Calculated properties

solid Zr(C11H19O2)4 (C11H19O2 has SMILES CC(C)C(=O)C=C([O-])CC(C)(C)C) (molecular crystal, space group C2/c, Z = 2 in the primitive cell, hypothetical structure based on the Hf analogue) was studied in rev-vdW-DF2, where its mean Zr-O bond length equals 2.199 Å, its shortest intermolecular H-H contact equals 2.25 Å, its shortest intermolecular C-H contact equals 2.90 Å and its shortest intermolecular C-C contact equals 3.59 Å.